Calculated properties

Task: estimate the r²SCAN result for wurtzite GaN doped with 16.7% Y on the cation sites ((0001) film at +3% biaxial strain, one quasi-random Ga40Y8N48 cell, uniform polarization reversal through the layered hexagonal structure) (remark: the same calculation in r2SCAN+rVV10 missed its lab check; real films switch at far lower fields).
Answer: ideal coercive field from the steepest point of the switching energy profile, forward 28.1 MV/cm and intrinsic coercive field for backward switching, from the steepest slope of the energy path 28.3 MV/cm